Computed values

formula  system  theory  remark  change in adsorbate binding energy from the clean surface (positive = weakened, negative = strengthened) [eV]
H2 on Ru(0001) in the presence of preadsorbed acac (1.9 ligands/nm²)  1.59 nm² cell, acac: acetylacetonate  optB88-vdW//rev-vdW-DF2  the same calculation in rev-vdW-DF2 missed its lab check on clean surfaces; an adsorbed state may be short-lived; it may split as it lands; the clean surface's cell may differ in width  0.04
HCO on (CH3)3CN/Mo(110) at a precoverage of 1.7 (CH3)3CN/nm²  slab cell with a surface area of 1.75 nm²  RPBE//rev-vdW-DF2  the same calculation in rev-vdW-DF2 missed its lab check on clean surfaces; the clean surface's cell may differ in width  -0.06